{"compound": "manganese rhenium nitride (Mn3ReN4)", "space_group": "P-43m", "method": "DFT-r2SCAN", "V/N [Å³ per atom]": 12}
{"compound": "antiperovskite PbSr3O", "method": "r2SCAN+rVV10", "E_f [eV atom⁻¹]": -1.7}
{"compound": "magnesium gallium nitride (Mg3Ga2N4)", "space_group": "C2/m", "method": "DFT-r2SCAN", "E_f [eV atom⁻¹]": -0.6}
{"compound": "osmium technetium telluride (OsTcTe4)", "space_group": "P21/c", "method": "DFT-r2SCAN", "mass density [g/cm^3]": 9.63, "signed distance to the hull of all other phases (positive above) [meV/atom]": 107, "cohesive energy per atom [eV atom⁻¹]": 4.03, "Fermi-level density of states [per eV per atom]": 0.08}
{"compound": "iron nickel boride (FeNiB)", "space_group": "Pnma", "method": "DFT-r2SCAN", "mass density [g/cm^3]": 7.69, "cohesive energy per atom [eV atom⁻¹]": 5.43, "Fermi-level density of states [per eV per atom]": 0.377}
{"compound": "intermetallic CaNdNi6", "space_group": "Pm", "method": "DFT-r2SCAN", "mass density [g/cm^3]": 7.71, "signed distance to the hull of all other phases (positive above) [meV/atom]": 4, "Fermi-level density of states [per eV per atom]": 0.66}
{"compound": "Au5SbS4", "space_group": "P4/mmm", "method": "r2SCAN+rVV10", "V/N [Å³ per atom]": 21}
{"compound": "lutetium copper oxide (Lu3CuO5)", "space_group": "Pnma", "method": "DFT-r2SCAN", "mass density [g/cm^3]": 8.67, "signed distance to the hull of all other phases (positive above) [meV/atom]": 41, "cohesive energy per atom [eV atom⁻¹]": 6.72}